Crystal & System & Theory & Remark & Infrared intensity gained (per cell, as that of one line of the same height) [km/mol] \\
\hline
α-cristobalite SiO$_2$(101) surface with 4.9 single silanol groups per nm² & gain peak (mostly the O-H stretch of hydrogen-bonded OH bonded to Si; the lower in wavenumber of 2 such) in the infrared difference spectrum (after less before, reacting groups only, field normal to the surface, 20 cm-1 line width) of the step O-SiH3* + H2O → O-SiH2(OH)* + H2 (earlier: SiH3(NiPr2) binds at O-H and loses NiPr2 as HNiPr2), 1.6 nm² per periodic cell & r2SCAN+rVV10 & not checked against measurements; the product may have lower forms & 120 \\
hydroxylated α-Al$_2$O$_3$(0001) (15.3 bridging OH/nm²) & gain peak (mostly the O-H stretch of hydrogen-bonded OH bonded to two Al; the higher in wavenumber of 2 such) in the infrared difference spectrum (after less before, reacting groups only, field normal to the surface, 20 cm-1 line width) of the step O-H* + Hf(OMe)4 → O-Hf(OMe)3* + MeOH, 1.4 nm² per periodic cell & r2SCAN+rVV10 & not checked against measurements; the product may have lower forms & 250 \\
H/Si(110) (H-capped everywhere but the reacting site) & gain peak (mostly the Si-H stretch of SiH bonded to three Si) in the infrared difference spectrum (after less before, reacting groups only, field normal to the surface, 20 cm-1 line width) of the step Cl* + H* → HCl(g) (at two bonded surface atoms (Si-Cl and Si-H)), 1.3 nm² per periodic cell & r2SCAN+rVV10 & not checked against measurements; this method's intensities are noisy on Si and Ge, and weak ones by twofold or more; the product may have lower forms & 17 \\
(0001) face of beta-Si$_3$N$_4$ carrying 6.0 NH$_2$ sites and 6.0 NH sites per nm² & gain peak (mostly the rock of CH3 bonded to N) in the infrared difference spectrum (after less before, reacting groups only, field normal to the surface, 20 cm-1 line width) of the step N-H* + Hf(NMe2)4 → N-Hf(NMe2)3* + HNMe2, 1.5 nm² per periodic cell & r2SCAN+rVV10 & not checked against measurements; the product may have lower forms & 12 \\